Computed values

* tetragonal BaAuF (P4/nmm): HSE06 theoretical band gap E_g 1.8 eV
* monoclinic Bi3O3(OH)S (C2/m): HSE06 theoretical band gap E_g 1.8 eV